ScAl7N8 in Cm, interstitial Mn, an ordered alloy by HSE06 hybrid DFT (remark: a lower state may be missing; this method missed its lab check on levels) => emission width at 300 K (hole capture at charge +1) 0.53 eV
Al3GaP4 in No. 215, cadmium substituting for aluminum, alloy with ordered site occupancies by HSE06 hybrid DFT (remark: not converged with the cell's size; not checked against measurements) => emission width at 300 K (electron capture at charge 0) 0.27 eV